DFT results

## SiH3SiH2SiH2 adsorbed on Si-terminated IrSi(011) (axes b < a < c) precovered with 5.1 F per nm², 1.57 nm² cell
rev-vdW-DF2 results
remark: this method missed its lab check on clean surfaces; an adsorbate has partly split; an adsorbed state may be short-lived
change in adsorption energy from the clean surface (positive if weaker): 0.61 eV

## RhCl(PF3)2 adsorbed on Rh(211) precovered with 5.6 Al per nm², 1.78 nm² cell
r2SCAN+rVV10//rev-vdW-DF2 results
remark: the same calculation in rev-vdW-DF2 missed its lab check on clean surfaces; an adsorbed state may be short-lived; it may split as it lands; a bond is so stretched that an adsorbate may be little more than its pieces; the clean surface was searched harder than the layer; the slab's lower magnetic state isn't used
change in adsorption energy from the clean surface (positive if weaker): 0.53 eV

## Ti(N(CH3)2) adsorbed on Al-terminated Al3Ti(110) precovered with 8.6 C per nm², 1.4 nm² cell
optB88-vdW//rev-vdW-DF2 results
remark: the same calculation in rev-vdW-DF2 missed its lab check on clean surfaces; the surface itself rearranges; the layer rearranges into a lower form than its reference; the program warned about an electronic state; the layer has a lower arrangement that the search missed; may include a further rebuilding of the surface
change in adsorption energy from the clean surface (positive if weaker): -2.09 eV

## TaCl4 adsorbed on Al-terminated Al3Ta(110) precovered with 4.3 I per nm², 1.4 nm² cell
rev-vdW-DF2 results
remark: this method missed its lab check on clean surfaces; the layer rearranges into a higher form than its reference, and a lower one may exist; an adsorbed state may be short-lived; the program warned about an electronic state
change in adsorption energy from the clean surface (positive if weaker): 1.75 eV